Compound  Space group  System  Functional  Remark  Result  measured
Sb2SeTe2  R3m  sheet, 1 layer  r2SCAN+D3(BJ)  -  electron effective mass 0.12 m_e  -
AlGa3Sb4  P3m1  -  PBE  -  calculated bandgap energy 0.0 eV  -
potassium hexachlorotungstate(IV) (K2WCl6)  Fm-3m  -  SevenNet-l3i5 (machine-learned potential)  -  E_form -1.4 eV per atom  formation enthalpy -1380 kJ/mol (single crystal, 298 K)
Mg2Zn4S3Te3(010) surface  Cm  t_film = 6.2 Å  HSE06@PBE  -  calculated direct band gap 3.391 eV  -
NiCuZn2  Pmmm  (110) surface, 6.3 Å film  PBEsol  -  surface energy γ 1.5 J m-2  -
CdGeI4  Pm  two-dimensional (2D) nanosheet, 1-layer slab  HSE06@PBE  -  calculated bandgap energy 2.7 eV  -
Ti8C5  R-3m  Sc substituting for Ti (3-fold site), 1/16 substitution  LDA  doubtful: the average over energy may be far from the value at the Fermi level itself, and can even change the other way  D(E) averaged from about 0.4 eV below to about 0.4 eV above EF 0.543 states/eV per atom  -
RuNiGe2  P21/m  (001) surface, 18.9 Å film  PBEsol  -  work function 4.6 eV  -
InAlAsSb  R3m  neutral As-on-Sb antisite, 28-atom cell  PBE  -  mean radial displacement of the defect's first coordination shell (positive outward) -0.144 Å; maximum host-atom displacement 0.151 Å  -
Ge4SeS3  R3m  -  HSE06@PBE  -  calculated bandgap energy 0.5 eV  -
NaIn  Fd-3m  (001) surface, 5.6 Å film  LDA  -  D(E) averaged from about 0.2 eV below to about 0.2 eV above EF 0.638 states/eV per atom  -
SrCaC2O6  Pmc21  neutral Ca-site vacancy, 40-atom simulation cell, with respect to the elemental phases  RPBE  doubtful: it includes the strain energy of another functional's geometry  energy of formation 8.6 eV  -